compound; case; functional; remark; Eel(product complex) − Eel(separated reactants) [kJ/mol]
Si(NH2)(OH)2-NHSiH3 + HO2⁻ (O-O intact) in aqueous solution, Si-N bond cleavage (silicon nitride cluster model); extra explicit waters: 3, etchant: 1 M, mechanism: associative; ωB97M-V/SMD//B3LYP-D4; this method missed its lab check; -80.3
HF2⁻-mediated Ga–N bond scission in the GaN model cluster Ga(OH)F(H2O)-NHGa(OH)2(H2O) in water; 3 additional explicit H₂O, etchant at 1 mol L⁻¹, path starting with binding of the new group at the metal center; ωB97M-V/SMD//B3LYP-D4; "this method missed its lab check; includes the metal's uptake of water; the metal may hold too few waters; forms with a further bridge, which can be much lower, were left out"; -135.5
reaction Ge(GeH3)(OH)2-GeH3 + HF2⁻ (Ge-Ge cleavage, aqueous, Ge cluster model); extra explicit waters: 4, etchant: 1 M, mechanism: associative; ωB97M-V/SMD//B3LYP-D4; this method missed its lab check; -49.0
2HF-mediated cleavage of the Si–N bond in the SiO_xN_y cluster Si(OSiH3)(NH2)2–NHSiH3 in aqueous solution; 1 M pre-complexed etchant, +3 explicit H2O, associative route; ωB97M-V/SMD//B3LYP-D4; this method missed its lab check; -230.9
H3PO4-mediated Ge–O bond scission in the GeO2 model cluster GeCl(OH)2-OGeH3 in water; extra explicit waters: 3, etchant: 1 M, mechanism: associative; ωB97M-V/SMD//B3LYP-D4; this method missed its lab check; -45.9
aqueous cleavage of the In-O bond of In(OH)2(H2O)-OGa(OH)2(H2O) (a cluster model of an oxide of In, Ga, Zn or Sn, such as IGZO or ITO) by oxalic acid; 3 additional explicit H₂O, etchant at 1 mol L⁻¹, path starting with binding of the new group at the metal center; ωB97M-V/SMD//B3LYP-D4; "this method missed its lab check; includes the metal's uptake of water; the metal may hold too few waters; forms with a further bridge, which can be much lower, were left out"; -148.3
the aqueous cleavage of the Si-O bond of Si(CH=CH2)(OH)2-OSiH3 (a cluster model of a low-k film or a silane's monolayer) by water (helped by H3PO4); 3 further explicit waters, etchant at 1 mol/L, associative path; ωB97M-V/SMD//B3LYP-D4; this method missed its lab check; -31.3
neutral aqueous hydrolysis of Al(OH)F(H2O)–OAl(OH)2(H2O) (a cluster mimicking Al2O3) at the Al–O bond; model with 3 extra explicit waters, bond hydrolysis in pure water; ωB97M-V/SMD//B3LYP-D4; "this method missed its lab check; includes the metal's uptake of water; the metal may hold too few waters; forms with a further bridge, which can be much lower, were left out"; -76.3